DFT results

## In$_{2}$O$_{3}$ with an amorphous structure, In atom (bonded to 5 O; 3.30 Å from the defect) at interstitial H (charge -1; as H on metal; nearest metals In at 1.9 Å, In at 2.0 Å, In at 2.8 Å, In at 3.0 Å and In at 3.3 Å)
r2SCAN results
remark: such values missed their lab check, which had only other elements; a learned potential made the glass; usually not the lowest form at this charge
¹¹⁵In quadrupolar coupling constant C_Q: 203 MHz
EFG asymmetry parameter η: 0.62

## ZrHfO$_{4}$ (Pc, monoclinic), $\mathrm{C_{O}}$-$\mathrm{La_{Zr}}$ associate, an ordered alloy, in its lowest form at each charge
r2SCAN results
remark: not checked against measurements
lowest principal elastic dipole moment at charge -1 and E$_{F}$ = E$_{v}$ (positive sign: defect expands the lattice): 13.7 eV
second-largest principal value of the elastic dipole tensor P$_{ij}$ at q = -1 with the Fermi level at the valence band edge (positive sign for expansion): 19.4 eV
largest elastic dipole eigenvalue at charge -1, Fermi energy at the valence-band maximum (positive if the lattice expands): 31.8 eV

## amorphous In-Ga-Zn oxide (In:Ga:Zn = 4:1:1), O atom (bonded to 4 In; 3.38 Å from the defect) at interstitial H (charge +1; as a hydroxyl; nearest metals In at 2.4 Å, In at 2.6 Å, In at 2.7 Å, Ga at 2.8 Å and Ga at 2.8 Å)
HSE06 on r2SCAN geometries results
remark: such values missed their lab check; a learned potential made the glass; includes a lasting rearrangement of the glass
¹⁷O quadrupolar coupling constant C_Q: -1.45 MHz

## Cu2O (Pn-3m), Na on Cu's site next to Zn on Cu's site, in its lowest form at each charge
HSE06 results
remark: its two charges lie on unlike sites or axes; not checked against measurements
(1+/0) defect level above the top of the valence band: 1.45 eV
∂(ε(+1/0) − E$_{VBM}$)/∂P: -8 meV/GPa
d(E$_{C}$ − E$_{T}$)/dp, +1/0 level: 32 meV/GPa